PBEsol run on Sn2P2IBr (Cm) finished: energy of mixing from SnPI and SnPBr in the Cm structure = 4.452 meV/atom